RPBE//r²SCAN+rVV10 run on H-precovered GaN(0001), reaction GaCH3(g) + H* → GaH(CH3)* (insertion in a surface bond) at a surface Ga atom, H on three top atoms in four, 1.05 nm² cell (remark: not checked against measurements) finished: surface reaction barrier from the adsorbed reactant, E_act = 1.36 eV, transition-state energy relative to the separated reactants = -0.20 eV
rev-vdW-DF2//r²SCAN+rVV10 run on amorphous SiO₂ slab terminated with OH at an areal density of 4.1 nm⁻², etch step (*O)3SiF + H2(g) → (*O)2SiHF + *OH (H2 breaking the Si-O back bond), at the Si that starts bonded to F at 1.58, O at 1.60, O at 1.61 and O at 1.63 Å, whose 1.63 Å bond breaks, 1.45 nm² cell (remark: r2SCAN+rVV10 missed its lab check on barriers; one patch of a glass that a learned potential made; one site of one small amorphous model; the reference surface relaxed to a lower form; the surface is metastable, as it has a lower form) finished: E(TS) − E(adsorbed reactants) = 2.30 eV, transition-state energy relative to the separated reactants = 2.23 eV, energy barrier for the reverse reaction = 2.13 eV
optB88-vdW//r²SCAN+rVV10 run on wurtzite-structure (B4) CoO(0001) with 5.7 bridging OH per nm², standing in for the native oxide of cobalt, reaction MoCl5 → MoCl4* + Cl* at a full inhibitor layer of acetylacetone (enol) (bound by Hacac + OH* → C5H7O2* + H2O; 2.8 per nm²), less one molecule per cell,, 1.40 nm² cell (remark: not checked against measurements; its electronic state is in doubt; this method nearly closes the oxide's gap) finished: ETS − EIS, with the adsorbed state as initial state (IS) = 0.99 eV
ωB97M-V//r²SCAN+rVV10 run on Si(111) with a full layer of H, one on each top Si atom, etch step (*Si)Si(OH)3 + H2O(g) → *SiH + Si(OH)4(g) (H2O breaking the last Si-Si back bond), 1.15 nm² cell (remark: r2SCAN+rVV10 missed its lab check on barriers; the reference surface relaxed to a lower form) finished: forward activation barrier starting from the adsorbed reactant = 1.42 eV, transition-state energy relative to the separated reactants = 0.95 eV, backward barrier from the adsorbed product state = 2.10 eV
ωB97M-V//r²SCAN+rVV10 with a CCSD(T) cluster correction run on beta-Si₃N₄ (101̄0) surface, 4.5 NH₂/nm² + 4.5 NH/nm², reaction N-H* + SiMe3(NMe2) → N-SiMe3* + HNMe2 (first ligand exchange), 1.32 nm² cell (remark: r2SCAN+rVV10 missed its lab check on barriers) finished: surface reaction barrier from the adsorbed reactant, E_act = 1.85 eV, transition-state energy relative to the separated reactants = 1.06 eV, backward barrier from the adsorbed products = 1.67 eV, overall energy barrier including desorption (largest rise from any state to a later one) = 1.85 eV
r²SCAN+rVV10 run on hydroxylated β-Ga₂O₃(010) surface (5.8 terminal OH nm⁻², 5.8 bridging OH nm⁻²), reaction O-H* + Hf(NMe2)4 → O-Hf(NMe2)3* + HNMe2 (first ligand exchange), 1.37 nm² cell (remark: this method missed its lab check on barriers; a barrierless path may exist; a lower path may exist; other bonds change too) finished: forward barrier from the beginning of the reaction path = 0.17 eV, transition-state energy relative to the separated reactants = -1.74 eV, backward barrier from the adsorbed products = 0.88 eV, overall energy barrier including desorption (largest rise from any state to a later one) = 0.96 eV
ωB97M-V//r²SCAN+rVV10 run on bare anatase TiO₂(101) surface, etch step HF(g) → F (on 1 Ti) + H (on 1 O) (HF splitting its H-F bond, starting over Ti and O), 1.16 nm² cell (remark: not checked against measurements) finished: forward activation barrier starting from the adsorbed reactant = 0.26 eV, transition-state energy relative to the separated reactants = -0.36 eV, energy barrier for the back reaction = 0.82 eV
HSE06-D3(BJ)//r²SCAN+rVV10 run on amorphous InGaZnO₄ with an areal OH density of 6.9 groups/nm², reaction O-Sn(iPr)(NMe2)2* + H2O → O-Sn(iPr)(NMe2)(OH)* + HNMe2 (co-reactant's ligand exchange; following O-H* + Sn(iPr)(NMe2)3 → O-Sn(iPr)(NMe2)2* + HNMe2; the grafted Sn is bonded to two O of the surface), 1.16 nm² cell (remark: r2SCAN+rVV10 missed its lab check on barriers; one patch of a glass that a learned potential made) finished: surface reaction barrier from the adsorbed reactant, E_act = 0.86 eV, transition-state energy relative to the separated reactants = 0.00 eV, backward barrier from the adsorbed products = 0.50 eV
HSE06-D3(BJ)//r²SCAN+rVV10 run on a-HfO₂ slab with 6.7 surface OH per nm², reaction O-H* + SiH4 → O-SiH3* + H2, 1.19 nm² cell (remark: r2SCAN+rVV10 missed its lab check on barriers; one patch of a glass that a learned potential made) finished: ETS − EIS, with the adsorbed state as initial state (IS) = 0.95 eV, transition-state energy relative to the separated reactants = 0.44 eV
HSE06-D3(BJ)//r²SCAN+rVV10 run on clean Ge(001)-(2×1) apart from the reaction site, reaction BH2* → BH* + H* (decomposition of an adsorbed fragment; the group's H moves to a surface Ge atom that is bonded to its site, and its B atom bonds to a surface Ge atom that is bonded to its site) at neighbouring atoms of two dimers in one row (Ge-BH2 and Ge-H), 2.56 nm² cell (remark: r2SCAN+rVV10 missed its lab check on barriers; other bonds change too; the surface rearranged as it relaxed) finished: forward barrier from the beginning of the reaction path = 1.39 eV, activation energy for the back reaction = 0.59 eV
rev-vdW-DF2//r²SCAN+rVV10 run on hydroxylated m-ZrO₂(1̄11) with 4.5 bridging OH/nm², reaction C5H7O2* + H2O → Hacac + OH* at a full inhibitor layer of acetylacetone (enol) (bound by Hacac + OH* → C5H7O2* + H2O; 3.0 per nm²), 1.33 nm² cell (remark: r2SCAN+rVV10 missed its lab check on layers' densities and losses) finished: ETS − EIS, with the adsorbed state as initial state (IS) = 1.43 eV, transition-state energy relative to the separated reactants = 0.70 eV, ΔE_rxn (separated reactants → separated products) = 0.74 eV
r²SCAN+rVV10 run on MgF2(110), ligand transfer F* + SiHCl(CH3)2 → Cl* + SiHF(CH3)2, which hands Cl to a top Mg atom (originally bonded to 5 F), 1.58 nm² cell (remark: this method missed its lab check on barriers) finished: forward activation barrier starting from the adsorbed reactant = 0.85 eV, transition-state energy relative to the separated reactants = -0.16 eV, backward barrier from the adsorbed product state = 0.46 eV
optB88-vdW//r²SCAN+rVV10 run on bare TiN(100), reaction C4H9S* → C4H9* + S* at a full inhibitor layer of butanethiol (bound by BuSH → C4H9S* + ½ H2; 5.6 per nm²), 1.78 nm² cell (remark: r2SCAN+rVV10 missed its lab check on layers' densities and losses) finished: activation barrier = 2.41 eV
r²SCAN+rVV10 run on (100)-oriented Si₀.₅Ge₀.₅ with a 2×1 surface whose dimer atoms each carry one H, etch step (*Ge)2(*GeH)SiH + H2O(g) → (*Ge)(*GeH)SiH(OH) + *GeH (H2O breaking the Si-Ge back bond), at the Si that starts bonded to H at 1.49, Ge at 2.38, Ge at 2.39 and Ge at 2.45 Å, whose 2.39 Å bond breaks, 1.22 nm² cell (remark: this method missed its lab check on barriers; one random arrangement of the alloy) finished: E(TS) − E(adsorbed reactants) = 1.39 eV, transition-state energy relative to the separated reactants = 1.14 eV, energy barrier for the reverse reaction = 1.20 eV, ΔE‡_overall (maximum of Ej − Ei with state j after state i) = 1.39 eV
r²SCAN+rVV10 run on clean Si₀.₇₅Ge₀.₂₅(001)-(2×1) strained to Si (−1.0%), reaction Al (adatom) + Si (top layer) → Al (top layer) + Si (adatom) (an adatom's exchange into the top layer), 2.36 nm² cell (remark: not checked against measurements; one random arrangement of the alloy) finished: activation energy = 1.37 eV, activation energy for the back reaction = 1.11 eV
RPBE//r²SCAN+rVV10 run on Cu(100) with 1.0 Br per nm² on its terrace, etch step *CuBr + *Br → CuBr2(g) (the Cu is an adatom, and takes Br from the terrace), 1.01 nm² cell (remark: not checked against measurements; a higher saddle may lie on the way) finished: activation energy = 0.14 eV, backward barrier from the adsorbed product state = 0.05 eV